Formula; Symmetry; measured; Functional; Result
MgRuO₄; Cmmm, No. 65; -; r2SCAN; formation energy from the elements -1.55 eV/atom
quadruple perovskite YCu₃Mn₄O₁₂; -; saturation moment per atom 0.47 μB; r2SCAN; net magnetic moment μ 0.50 μ_B/atom